substitutional Ti on the Al sublattice at the Σ11 (113)[1-10] symmetric tilt boundary in L12 Al3Sc, 1.81 solute atoms per nm²; PBEsol (remark: the functionals differ on the solute's moment); μ(Ti solute): 0.77 Bohr magnetons